Mg3Pt6CoNi2 (C2/m) by AM05 -> N(E) within ~0.4 eV of EF 0.868 states/eV per atom, spin polarization near EF -31.18 %, highest spin moment of any atom 1.774 Bohr magnetons
V3Ta2MoC6 (No. 99) by SevenNet-0 (machine-learned potential) -> formation energy per atom -0.4 eV atom⁻¹
MgRhAl (No. 189) by r2SCAN -> formation energy per atom -0.6 eV atom⁻¹
W2GaC (R3m) by PBEsol -> bulk elastic modulus 217 GPa
YbPdCu4 (No. 216) by r2SCAN (remark: doubtful: two programs disagree under PBEsol) -> N(E) within ~0.2 eV of EF 1.100 states/eV per atom
TiGa (P4/mmm) by r2SCAN -> volume 17 Å^3/atom
InAlPSb (R3m) by r2SCAN -> lowest q = 0 optical phonon frequency ν_opt (minus sign if imaginary) 33.36 cm⁻¹
AgHg2AlSe2S2 (No. 8) by MS0 (remark: doubtful) -> mh* (harmonic average over directions) 0.254 m0
Ag4Al (No. 71) by PET-OMAD-S (machine-learned potential) -> volume 16 Å^3/atom
Pd7Co (No. 225) by MACE-MPA-0 (machine-learned potential) (remark: without LO-TO splitting) -> ω_max(Γ) 224 cm⁻¹
Ti2PtNiGe2 (No. 160), uniaxial [0001] strain of -2% by r2SCAN -> volume 16 Å^3/atom
thortveitite-type In2Si2O7, uniaxial [001] strain of +2% by SOGGA -> theoretical smallest valence-to-conduction band gap at the same k-point 2.849 eV
SrLiN (I4mm) by HSE06 -> volume 16 Å^3/atom
Ge2Sn4Se5Te (No. 156), -1.5% equibiaxial strain in (11-20) by PBEsol -> volume 25 Å^3/atom
W2MoS5Te (No. 156) by rVV10 (remark: doubtful: the gap is so narrow that the bands may be inverted) -> conduction-band effective mass 0.45 m0
CsGaAsH (No. 156) by PBEsol (remark: without LO-TO splitting) -> ω_max(Γ) 1618 cm⁻¹